First-principles data

At the rev-vdW-DF2 level, O2BrF [Cc, monoclinic] (remark: doubtful) shows an average electron effective mass of 1.68 mₑ.
According to DFT-LDA, ZrTeClI [R3m, rhombohedral] has an average electron effective mass of 0.60 mₑ.
According to r2SCAN+D3(BJ), copper(I) phosphate [P-3m1, trigonal] has an average electron effective mass of 0.82 mₑ.
At the DFT (PBEsol) level, ScZn2SbO6 [R3, rhombohedral] shows an average electron effective mass of 0.31 mₑ.
According to DFT (PBEsol), indium fluoride [R-3c, rhombohedral] has an average electron effective mass of 0.49 mₑ.
According to rVV10, C2H6Te2 [P212121, orthorhombic] has an average electron effective mass of 1.00 mₑ.
According to WC, silicon pyrophosphate [P63/m, hexagonal] has an average electron effective mass of 0.68 mₑ.
According to DFT (PBEsol), Sr2TiPbO6 [R3, rhombohedral] (in the Sr2ZrPbO6 lattice) has an average electron effective mass of 0.54 mₑ.
At the HSE06 hybrid DFT level, NiAs-type magnesium telluride (ε = +2% along [11-20], all other strain components zero) shows an average electron effective mass of 0.27 mₑ.
According to HISS, Ca3BeN2O [P4/mmm, tetragonal] has an average electron effective mass of 0.41 mₑ.
According to DFT (PBEsol), Sr3In2O6 [I4/mmm] has an average electron effective mass of 0.29 mₑ.
According to r2SCAN+rVV10, Ag2MoTe4 [I-42m] has an average electron effective mass of 0.61 mₑ.
At the HSE06 hybrid DFT level, lutetium pyrosilicate [C2/m, monoclinic] shows an average electron effective mass of 0.47 mₑ.
At the DFT (PBEsol) level, titanite-type CaGe2O5 [C2/c, monoclinic] ((100) in-plane biaxial strain of +1.2%) shows an average electron effective mass of 0.33 mₑ.
At the DFT (PBEsol) level, B2SbAs [Cm, monoclinic] ([100] axis strained uniaxially by +2%) shows an average electron effective mass of 0.29 mₑ.
According to HSEsol, LiScSe2 [P3m1, trigonal] has an average electron effective mass of 0.78 mₑ.
At the DFT-LDA level, KNaLiAg3P2 [R3m, rhombohedral] (remark: doubtful) shows an average electron effective mass of 0.30 mₑ.
According to OFR2, PbHg2SeTe2 [Cm, monoclinic] has an average electron effective mass of 0.18 mₑ.
According to mBJ, B7N4P3 [I-4m2, tetragonal] has an average electron effective mass of 0.81 mₑ.
According to rev-vdW-DF2, KAg2PCl6 [R3] has an average electron effective mass of 1.64 mₑ.
According to WC, cadmium sulfide [P3m1, trigonal] (in the HgS lattice) has an average electron effective mass of 0.11 mₑ. Measurements on unstrained CdS (P63mc) find an electron mass of 0.2 m_e (300 K).
At the r2SCAN meta-GGA level, Ag3CuS2 [I41/a] (-1.6% biaxial strain in the (001) plane) shows an average electron effective mass of 0.48 mₑ.
According to LAK, calcium orthotellurate [R-3, rhombohedral] has an average electron effective mass of 0.49 mₑ.
At the DFT (PBEsol) level, Pb2Zn4SSe5 [P3m1, trigonal] shows an average electron effective mass of 1.00 mₑ.